An In atom (bonded to 4 O; to 5 O without the defect; 3.50 Å from the defect) at interstitial H (charge +1; as a hydroxyl; nearest metals In at 2.5 Å, In at 2.5 Å, In at 2.6 Å, In at 2.7 Å and In at 3.5 Å) in In-Zn-O in the amorphous phase (In:Zn at. ratio 1:2) was studied in DFT (r2SCAN) (remark: not checked against measurements; a learned potential made the glass; includes a lasting rearrangement of the glass; without the cell's charged background, about 0.2 eV higher per unit of positive charge; with the core hole its sign may differ), where its initial-state In 1s binding-energy shift (relative to its element's mean in the defect-free film) equals 0.38 eV and its initial-state In 1s binding-energy shift (relative to the same atom without the defect) equals 0.20 eV. Within hybrid DFT (HSE06), interstitial N in monoclinic ZrO2 (P21/c) (net spin 0 μB at charge -1 and 1 μB at charge -2) (remark: a lower electronic state was found; one charge is never the lowest (negative U); one vibration describes it poorly; from an extrapolated curve; such values missed their lab check) is found to have a Huang Rhys factor (charge -2, from the geometry of charge -1) of 84.